DFT results

[r2SCAN + one-dimensional multiphonon theory with HSE06 coupling] diamond cubic Si (Fd-3m), interstitial N next to interstitial O, net spin 1 μB at charge 0 and 0 μB at charge -1 (remark: one charge is never the lowest (negative U); such values missed their lab check badly, and real capture can be far faster): σ_n (direct multiphonon, 300 K, q = 0) = 3.4e-15 cm²